DFT results

Within r²SCAN on r²SCAN+rVV10 geometries, a surface Ga atom (bonded to 3 As, and to Cl of the adsorbate; 0.3 Å below the adsorbate-free surface's top heavy atom) beside reacted Si2Cl6 (split into Cl5Si2 (on As) and Cl (on Ga)) on bare GaAs(110) surface (surface coverage 0.74 nm⁻²) (remark: other products may be lower) is found to have a Q_Bader of Ga (ground state) of 0.94 e and an atoms-in-molecules (AIM) charge on Ga with the core vacancy present and its charge counted of 0.94 e.
Ca on Ga's site next to interstitial Li in beta-Ga2O3 (C2/m) (charge +1, spin 1/2, on the Ga site with 6 O at a mean 2.00 Å, about C1 symmetry, nucleus: Ga with 4 O at 1.80 to 1.91 Å, 1.91 Å from the atom with the most spin) was studied in HSE06 (remark: the isotropic part lacks core polarization), where its smallest-magnitude principal value of the ⁶⁹Ga hyperfine tensor equals -68.2 MHz, its intermediate-magnitude principal value of the ⁶⁹Ga hyperfine tensor equals -72.6 MHz and its largest-magnitude principal value of the ⁶⁹Ga hyperfine tensor equals -74.9 MHz.
Within rev-vdW-DF2, *MoOCl3 → *MoCl3 + *O on Mo(110) predosed with chlorine to 8.0 atoms nm⁻² (1.12 nm² surface supercell) (remark: the layer rearranges into a higher form than its reference, and a lower one may exist) is found to have a Mo-O bond length in the transition state (breaking bond) of 2.92 Å, a transition-state imaginary-mode wavenumber with immobile slab atoms, sign dropped of 36 cm-1, a net QTAIM charge on the adsorbate in the transition state of -1.47 e and a zero-point energy correction to the forward activation energy of -0.02 eV.
Within B3LYP-D4/C-PCM, TS2 for aqueous cleavage of the Ge-Ge bond of Ge(GeH3)(OH)2-GeH3 (germanium cluster model) by HF2⁻ (4 further explicit waters, etchant at 1 mol/L, associative path; at this point: Ge-Ge breaks and H transfer) is found to have an interatomic distance r(Ge-Ge) for the bond to the departing group of 3.505 Å and an imaginary frequency magnitude of 46 cm-1.
A struck Al lattice atom in aluminum fluoride (α-AlF3 structure, bonded to 6 F, 176-atom supercell at 0 K, recoil about 3° from [10-10] and 40° from the nearest bond direction, passing 1.1 Å from the F atom 1.4 Å ahead, single trajectory at a 81 eV recoil) was studied in RPBE on r²SCAN geometries (remark: not checked against measurements), where its excess energy of the relaxed damaged cell over the undamaged cell equals 7.52 eV.
Within r²SCAN with semicore states, a Zn atom (bonded to 4 O at 1.91 to 2.12 Å) (the higher in coupling of 2 such) in amorphous Ga-Zn oxide (Ga:Zn = 1:2) (defect-free, quenched sample 7) (remark: such values missed their lab check; a learned potential made the glass) is found to have a nuclear quadrupole coupling constant C_Q of ⁶⁷Zn of 26.1 MHz.
The (Mg_{Zr}–C_{O}) defect complex in m-zirconia (charge -1, spin 1/2, on the O site with 3 Zr at a mean 2.09 Å, about C1 symmetry, nucleus: Mg with 6 O at 2.03 to 2.43 Å and 1 C at 2.50 Å, part of the defect, 2.5 Å from the atom with the most spin) was studied in PBEsol on HSE06 geometries (remark: this charge is never the stable one), where its ²⁵Mg nuclear quadrupole coupling constant equals -4.36 MHz and its N↑ − N↓ in the atom's Voronoi cell equals 0.003 electrons.
Sb_{Cd} in Mg3CdTe4 (P-43m) (chemically ordered alloy) was studied in HSE06, where its lowest charge state that is stable equals -1 e.
Within PBEsol on HSE06 geometries, Hg_{Ge} in diamond-cubic germanium (Fd-3m) (at the measured lattice, charge -1, spin 1/2, about Cs symmetry, nucleus: Ge with 4 Ge at 2.45 Å, 3.94 Å from the atom with the most spin, mean of 2 alike) (remark: probably depends on the cell's size; sensitive to the k-mesh; the isotropic part lacks core polarization) is found to have an isotropic component of the germanium-73 hyperfine tensor of -4.71 MHz and an anisotropic ⁷³Ge hyperfine coupling constant b (A∥ = a + 2b) of -1.72 MHz.
Within HSE06, polar Pca2₁ Hf0.5Zr0.5O2 with cation-site fractions of 3.12% La and 3.12% P (mechanically free, single Hf15Zr15LaPO64 SQS, monodomain, long axis as 1, polarization as 3, sign of P taken from the fluorite reference) (remark: not checked against measurements) is found to have a C11 of 306 GPa, a C22 of 363 GPa, a C33 of 363 GPa, a C23 of 132 GPa, a C13 of 99 GPa and a C12 of 118 GPa.
Within r²SCAN, an O atom (bonded to 1 In and 2 Ga; 3.15 Å from the defect) at interstitial H (charge -1; as a hydroxyl; nearest metals Ga at 2.4 Å, In at 2.7 Å, Ga at 2.8 Å, Ga at 3.1 Å and Ga at 3.2 Å) in a-InGaO (In:Ga = 1:2) (remark: such values missed their lab check; a learned potential made the glass; metals trap two of the electrons, and in HSE06 such forms are almost never as stable as charge +1; includes a lasting rearrangement of the glass) is found to have a ¹⁷O quadrupole coupling C_Q (eQV_zz/h) of 4.76 MHz and a quadrupolar asymmetry of 0.69.
An O atom (bonded to 4 Zn; 2.88 Å from the defect) at an O vacancy (charge +2; the missing O was bonded to 1 Ga and 3 Zn; nearest metals Zn at 2.3 Å, Zn at 2.4 Å, Zn at 2.5 Å, Ga at 3.1 Å and Zn at 3.4 Å) in a-GaZnO (Ga:Zn = 1:5) was studied in LAK on r²SCAN geometries (remark: such values missed their lab check; a learned potential made the glass; includes a lasting rearrangement of the glass), where its ¹⁷O quadrupole coupling C_Q (eQV_zz/h) equals -0.75 MHz.
Within r²SCAN, an O vacancy holding one H (charge 0; with one electron trapped on metals) in amorphous InGaZnO4 generated with a cooling rate of 3 K/ps (remark: not checked against measurements; a learned potential made the glass; such forms are almost never the stable ones; most sites may ionize in a larger cell; some sites aren't minima in HSE06; some sites have a separate and much higher structure than the next lower charge's) is found to have a standard deviation of the full EPR spectrum due to In, Ga and H hyperfine coupling, averaged over 13 sites of 212.5 mT, a narrowest overall EPR linewidth (standard deviation) from In, Ga and H hyperfine interactions across 13 sites of 63.0 mT, a maximum standard deviation of the full EPR spectrum due to In, Ga and H hyperfine coupling among 13 sites of 744.8 mT and a 1σ variation in the total rms hyperfine broadening of the ESR spectrum by In, Ga and H nuclei over 13 sites of 182.6 mT.
S at an O vacancy near the interface of SiO2 with the polar faces of 4H-SiC (in a-SiO2 0.7 Å from interface 2, the C-face 4H-SiC(000-1)/a-SiO2 interface) was studied in HSE06 (remark: one site in one model), where its net spin polarization N↑ − N↓ in charge state -1 equals 1 Bohr magnetons, its d(S–Si), shortest bond of the S atom, q = -1 equals 2.039 Å, its partial charge of the sulfur atom from intrinsic atomic orbitals, charge state -1 equals -0.46 e and its Hirshfeld spin population of the most spin-polarized atom, C, charge state -1 equals 0.34 Bohr magnetons.
A C atom (bonded to O and 2 C, and to Ge of the surface) of intact adsorbed acetylacetone (enol) on uncovered (100) face of Si0.5Ge0.5, reconstructed into asymmetric dimers with primitive (2×2) periodicity (surface coverage 0.82 nm⁻²) was studied in r²SCAN on r²SCAN+rVV10 geometries (remark: one random arrangement of the alloy), where its Q_Bader of C (ground state) equals 0.25 e, its atoms-in-molecules (AIM) charge on C with the core vacancy present and its charge counted equals -0.67 e and its adsorbate's uptake of Bader electrons in response to core ionisation (overstates the charge transfer) equals 0.56.
A Ga atom (bonded to 4 O; 2.23 Å from the defect) at interstitial H (charge -1; as a hydroxyl; nearest metals Ga at 2.2 Å, Ga at 2.2 Å, Zn at 2.4 Å, Ga at 2.9 Å and Ga at 3.1 Å) in amorphous Ga-Zn oxide (Ga:Zn = 2:1) was studied in r²SCAN (remark: such values missed their lab check; a learned potential made the glass; metals trap two of the electrons), where its nuclear quadrupole coupling constant C_Q of ⁷¹Ga equals 15.4 MHz and its quadrupolar asymmetry equals 0.67.
Within PBEsol on rescaled r²SCAN geometries, an interstitial oxygen atom paired with a substitutional phosphorus atom on the ruthenium site in ruthenium (P63/mmc) (96-atom host supercell) (remark: not checked against measurements) is found to have a binding energy of the lowest-energy configuration found (positive = attractive) of 1.402 eV.
amorphous HfO2 with one added Ca atom (charge q = +2, average of all cells) was studied in PBEsol on r²SCAN geometries (remark: not checked against measurements; a learned potential made the glass; a lower path may be missing), where its energy barrier to migrate 10 Å from the most stable site equals 3.68 eV.
a lone Mn ad-atom on Pt(111) was studied in r²SCAN+rVV10 (remark: this method missed its lab check on metal adatoms; the program warned about an electronic state), where its energy change on adsorbing an isolated atom on the surface (negative if bound) equals -4.276 eV.
Within RPBE//rev-vdW-DF2, CN on Si-terminated Mo3Si(110) with 17.7 preadsorbed Si atoms per nm² (1.35 nm² surface supercell) (remark: the same calculation in rev-vdW-DF2 missed its lab check on clean surfaces; the surface itself rearranges; the search may have missed a lower arrangement of the layer) is found to have an E_form (ref. CH4(g), NH3(g), H2(g)) of 3.51 eV and an adsorption energy relative to that on the clean surface (positive = destabilized) of 0.43 eV.
tungsten disilicide (I4/mmm) (Si excess of 0.2 at.%) was studied in r²SCAN + transition-state theory with r²SCAN vibrations (remark: this method missed its lab check on diffusion in compounds; may not be converged with the cell's size; a lower path may exist), where its diffusion activation energy Q of Si in the c direction at 300 °C (net atomic transport, not tracer) equals 4.31 eV, its log10 D_Si (cm²/s) at 100 °C, ∥ c, net transport, not tracer equals -57.6, its log10 D_Si (cm²/s) at 300 °C, ∥ c, net transport, not tracer equals -37.3, its log10 D_Si (cm²/s) at 400 °C, ∥ c, net transport, not tracer equals -31.7, its Arrhenius pre-exponential term for net Si transport diffusivity along [001], not tracer diffusivity equals 4 cm²/s and its ΔV* for Si diffusion ∥ c (net transport, not tracer) equals 1.52 atomic volumes.
Within RPBE//rev-vdW-DF2, the reaction SiHOC(CF3)(CHC(CF3)(O))* → SiOC(CF3)(CHC(CF3)(O))* + H* on Ir(100) (remark: the barrier may be far too high, as the top wasn't joined to the reactant; no saddle, as the path falls straight to the products) is found to have an Ea along the proposed path (from the adsorbed reactant) of 0.64 eV.
Within detailed balance with unit sticking on optB88-vdW//rev-vdW-DF2, Al(CH2CHCH2)(CH3)2 adsorbed on the (10-11) facet of Ni2Al3 with Al as the terminating layer (remark: the same calculation in rev-vdW-DF2 missed its lab check on binding energies) is found to have a log10 k_des(200 °C) in s⁻¹ of -5.2, a log10 k_des(300 °C) in s⁻¹ of -1.0 and a log10 k_des(400 °C) in s⁻¹ of 1.9.
A random distribution of aluminum vacancies in cobalt aluminide (Pm-3m) (starting from ferromagnetic order, with defects on 12% of aluminum positions, or 6.1 out of 100 sites in the crystal) was studied in r²SCAN on PBEsol geometries (remark: not fully relaxed; this functional tends to overestimate metals' moments), where its density of states at the Fermi level equals 0.33 states/(eV atom).